Within r2SCAN, Sr4Zr4O11 (Amm2) is found to have a heat of formation of -3.45 eV/atom.
In3AlN2Sb2 (Cm) was studied in HSE06 (remark: doubtful: it includes the strain energy of another functional's geometry), where its heat of formation equals 0.06 eV/atom.
LaPdCuGa (R3m) was studied in PBEsol, where its heat of formation equals -0.56 eV/atom.
Within RPA@r2SCAN, Ta4ZnTlC2 (P-6m2) is found to have a heat of formation of -0.38 eV/atom.